Computed values

Q: What does DFT-r2SCAN give for the HfC/ZnTe(110) interface?
A: The interface energy is 0.755 J/m².